Computed values

| Crystal | Space group | System | Functional | Remark | Result |
|---|---|---|---|---|---|
| a free-standing (-111) film of 5 cation layers cut from monoclinic (P21/c) Hf0.5Zr0.5O2 | - | Hf and Zr in alternate planes, with 5 H2O taken up on each face per 44 Å² cell | r2SCAN on r2SCAN+rVV10 geometries | not checked against measurements; some molecules are loosely bound and turn easily; sensitive to the arrangement of H | magnitude of the vacuum-level offset between the two faces 0.19 eV |
| bilayer of a-Al2O3 on top of a-In3GaZn2O8 | - | O atom (bonded to 2 Zn at 1.92 to 2.20 Å and 2 In at 2.19 Å; 2.5 Å from the defect's centre; 3.2 Å into the amorphous In3GaZn2O8 from the interface) at an O vacancy (charge +2; 5.2 Å into the amorphous In3GaZn2O8 from the interface) in a stack | PBEsol ΔSCF on HSE06 geometries | atoms' shifts narrowly missed their lab check; one small model of the interface; includes a wider rearrangement of the stack | O 1s core-level shift with respect to the mean binding energy in the interior of a-In3GaZn2O8 without the defect 0.46 eV; initial-state O 1s CLS vs. the mean line of the defect-free a-In3GaZn2O8 interior 0.58 eV; O 1s binding energy shift arising from final-state effects, relative to the average line inside the amorphous In3GaZn2O8 in the absence of the defect -0.12 eV |
| glassy Zn2SiO4 | - | reaction Si-O + NH3 → Si-NH2 + H-O of one molecule with one Si-O bond, single bond site chosen for a low-lying transition state (Si–O, 1.6 Å), Si attacked with 4 O bonded, O leaving with 1 Si and 1 Zn bonded at 109° to the bond, at the transition state | r2SCAN+rVV10 | a learned potential made the glass; other bonds change too; leaves out any barrier to the bond's final parting | imaginary frequency ω_i of the unstable mode in an otherwise rigid glass 279 cm^-1; Si(attacked)–O(leaving) distance 1.70 angstrom; r(Si_attacked–N_molecule) 2.65 angstrom; distance between the N of the molecule and the transferred H 1.76 angstrom; r(leaving O···transferred H) 1.00 angstrom |
| freestanding hexagonal BN monolayer with one B atom replaced by Sb and one H atom adsorbed next to it | - | - | rev-vdW-DF2 | depends on the cell's size; not checked against measurements | binding energy of the complex for neutral defects (energy released on pairing) 1.90 eV |
| Ru (elemental ruthenium) | P63/mmc, hexagonal | interstitial O paired with Al substituting for Ru, 96-site cell, d_pair = 3.15 Å, 2 host neighbors in common, CN(O–Ru) = 4 | r2SCAN | - | excess relaxation volume of the pair over the two separated defects combined 0.0 Å3; largest displacement among the host lattice atoms 0.37 angstrom; Al Bader charge 1.96 e; shortest aluminum-ruthenium distance 2.64 angstrom; offset Δr(Al) from the lattice site 0.04 angstrom; O Bader charge -0.96 e |
| 2×1 dimer-reconstructed diamond(100) surface, one H per dimer atom | - | etch step (*C)2(*CH)CH + Br(g) → (*C)2(*CH)C• + HBr(g) (Br• taking H), A = 1.01 nm² per surface cell | HSE06-D3(BJ)//r2SCAN+rVV10 | not checked against measurements; without the halogen atom's spin-orbit coupling | net reaction energy including product desorption, relative to the separated reactants 0.69 eV |
| AB-type thermal ALD of CoSi2 (A = Co(acac)2, B = SiH3Cl) on the Co,Si-terminated CoSi2(110) surface | - | doses: 10 Pa for 2 s then 100 Pa for 10 s, with 5 s purges, acac: acetylacetonate | a mean-field microkinetic model on RPBE//rev-vdW-DF2 (worse than guessing on published processes) | this model missed its lab check; the model has no sink for the precursor's carbon, so any that stays limits growth; saturation is unsure, as dense layers rebuild the surface; no growth of CoSi2; that may be false, as this functional puts deposition too far uphill; not yet steady | net Co growth per cycle at 100 °C 0.00 atoms/nm²; net Si growth per cycle at 100 °C 0.0085 atoms/nm² |
| beta-trisilicon tetranitride | P63/m, hexagonal | Si-site vanadium, charge 0, spin 1/2, about Cs symmetry, nucleus: Si with 4 N at 1.72 to 1.74 Å, 3.05 Å from the atom with the most spin, mean of 2 alike | PBEsol on HSE06 geometries | - | Voronoi spin population of the atom 0.008 electrons |
| an O vacancy with added H near the interface of SiO2 on the polar faces of 4H-SiC | - | 5.0 Å into the amorphous SiO2 from interface 1, the Si face, (0001), of 4H-SiC against SiO2 | r2SCAN | one site in one model; not checked against measurements | passivation reaction energy E_r w.r.t. H2 molecules, with the Fermi energy at the centre of the 4H-SiC band gap (negative values exothermic) 0.34 eV |
| N on Si's site with added H near the interface of Si4O5N2 on Si(001) | - | 2.1 Å into the Si from interface 1 | HISS | one site in one model; one charge is only metastable; the passivant doesn't stay bonded at the defect; includes a wider rearrangement of the stack; the same calculation in HSE06 missed its lab check | +1/0 trap level above the silicon valence band edge -0.72 eV |
| zincblende gallium monophosphide | F-43m, cubic | pair made of a vacant P site and interstitial H, trigonal C_3v center, charge q = +2 | r2SCAN | - | bond length r(H–Ga) at the defect centre (64-site cell, one-point Brillouin-zone sampling) 1.629 angstrom; net integrated spin magnetization 0 μ_B |
| bare Rh(111) | - | band of the umbrella of CH3 bonded to O (one mode per cell) at the reacting site before the step OMe* + H* → MeOH (earlier: MeOH dissociates at a bond to H), 1.0 nm² cell | r2SCAN+rVV10 | such values missed their lab check in r2SCAN+rVV10 | harmonic frequency ω 1440 cm^-1; ω_harm (D in place of H) 1085 cm^-1 |